Q: What does r²SCAN give for CuSnAsSe₃ (No. 11)?
A: The formation energy per atom is -0.18 eV atom⁻¹.

Task: estimate the r²SCAN result for BaIrZn₃ (No. 129).
Answer: formation energy per atom -0.39 eV atom⁻¹

Q: What does r²SCAN give for PtCu₃Au₄ (No. 12)?
A: The formation energy per atom is 0.01 eV atom⁻¹.

Task: estimate the r²SCAN result for Nb₂AuC (No. 166).
Answer: formation energy per atom -0.47 eV atom⁻¹

Q: What does r²SCAN give for Ti₂Nb₂VB₆ (No. 65)?
A: The formation energy per atom is -0.88 eV atom⁻¹.

Q: What does r2SCAN+U give for MgFe2(PO4)2 (C2/c)?
A: The formation energy per atom is -2.38 eV atom⁻¹.

Q: What does r²SCAN give for K₂SnCl₄·H₂O (No. 62)?
A: The formation energy per atom is -1.57 eV atom⁻¹.

Q: What does r²SCAN give for Cu₅AuZn₆ (No. 65)?
A: The formation energy per atom is -0.12 eV atom⁻¹.